Simulation summary

- TiSi (Pnma), Ta migration by the vacancy mechanism, on Ti's site, paired with a vacancy of Ti, axes b < c < a: PBEsol on r²SCAN geometries (remark: the same calculation in r2SCAN missed its lab check) activation energy for diffusion with a frozen-in vacancy concentration 3.89 eV
- titanium carbide (Fm$\bar{3}$m, #225), vacancy-mediated antimony diffusion, on the C sublattice, in a pair with one C vacancy: PBEsol on r²SCAN geometries (remark: the same calculation in r2SCAN missed its lab check) activation energy for diffusion with a frozen-in vacancy concentration 2.73 eV
- Nb$_{4}$N$_{3}$ (I4/mmm, #139), vacancy-mediated potassium diffusion, on the Nb sublattice, in a pair with one Nb vacancy: PBEsol on r²SCAN geometries (remark: the same calculation in r2SCAN missed its lab check) activation energy for diffusion with a frozen-in vacancy concentration 3.46 eV
- molybdenum phosphide (P$\bar{6}$m2, #187), vacancy-mediated gallium diffusion, on the Mo sublattice, in a pair with one Mo vacancy: RPBE on r²SCAN geometries (remark: the same calculation in r2SCAN missed its lab check; a structure wasn't relaxed in its final electronic state) activation energy for diffusion with a frozen-in vacancy concentration 3.10 eV
- niobium disilicide (P6$_{2}$22, #180), vacancy-mediated yttrium diffusion, on the Nb sublattice, in a pair with one Nb vacancy: RPBE on r²SCAN geometries (remark: the same calculation in r2SCAN missed its lab check; an upper bound) activation energy for diffusion with a frozen-in vacancy concentration 4.28 eV
- OsAl (Pm$\bar{3}$m, #221), vacancy-mediated zinc diffusion, on the Al sublattice, in a pair with one Al vacancy: optB86b-vdW on r²SCAN geometries (remark: the same calculation in r2SCAN missed its lab check; an upper bound) activation energy for diffusion with a frozen-in vacancy concentration 3.39 eV
- ZrSi2 (Cmcm), Li migration by the vacancy mechanism, on Si's site, paired with a vacancy of Si, axes c < a < b: optB86b-vdW on r²SCAN geometries (remark: the same calculation in r2SCAN missed its lab check) activation energy for diffusion with a frozen-in vacancy concentration 1.24 eV
- trinickel silicide (Pm$\bar{3}$m, #221), vacancy-mediated osmium diffusion, on the Ni sublattice, in a pair with one Ni vacancy: optB86b-vdW on r²SCAN geometries (remark: the same calculation in r2SCAN missed its lab check) activation energy for diffusion with a frozen-in vacancy concentration 1.07 eV
- titanium trialuminide (I4/mmm, #139), vacancy-mediated tungsten diffusion, initial configuration W on Al site plus V(Al), ground-state pair has W shifted to the Ti site: DFT-r2SCAN (remark: this method missed its lab check; a lower, disordered structure isn't counted; an upper bound) activation energy for diffusion with a frozen-in vacancy concentration 1.01 eV
- TiTaN$_{2}$ (I4$_{1}$/amd, #141), vacancy-mediated antimony diffusion, ordered alloy, substitutional on the N site, paired with a N vacancy: DFT-r2SCAN (remark: this method missed its lab check) activation energy for diffusion with a frozen-in vacancy concentration 2.37 eV
- NbB2 (P6/mmm), W migration by the vacancy mechanism, on Nb's site, paired with a vacancy of Nb: PBEsol on r²SCAN geometries (remark: the same calculation in r2SCAN missed its lab check) activation energy for diffusion with a frozen-in vacancy concentration 5.87 eV
- zirconium diboride (P6/mmm, #191), vacancy-mediated scandium diffusion, on the Zr sublattice, in a pair with one Zr vacancy: optB86b-vdW on r²SCAN geometries (remark: the same calculation in r2SCAN missed its lab check; may not be converged with the cell's size) activation energy for diffusion with a frozen-in vacancy concentration 6.02 eV
- ScAl (Pm$\bar{3}$m, #221), vacancy-mediated tungsten diffusion, initial configuration W on Sc site plus V(Sc), ground-state pair has W shifted to the Al site: optB86b-vdW on r²SCAN geometries (remark: the same calculation in r2SCAN missed its lab check) activation energy for diffusion with a frozen-in vacancy concentration 1.27 eV
- Ti$_{2}$AlN (P6$_{3}$/mmc, #194), vacancy-mediated zinc diffusion, on the Al sublattice, in a pair with one Al vacancy: PBEsol on r²SCAN geometries (remark: the same calculation in r2SCAN missed its lab check) activation energy for diffusion with a frozen-in vacancy concentration 0.79 eV
- ruthenium aluminide (Pm$\bar{3}$m, #221), vacancy-mediated hafnium diffusion, initial configuration Hf on Ru site plus V(Ru), ground-state pair has Hf shifted to the Al site: RPBE on r²SCAN geometries (remark: the same calculation in r2SCAN missed its lab check; an upper bound) activation energy for diffusion with a frozen-in vacancy concentration 2.03 eV
- Ru$_{2}$Al$_{3}$ (I4/mmm, #139), vacancy-mediated tin diffusion, on the Al sublattice, in a pair with one Al vacancy: DFT-r2SCAN (remark: this method missed its lab check; an upper bound) activation energy for diffusion with a frozen-in vacancy concentration 1.22 eV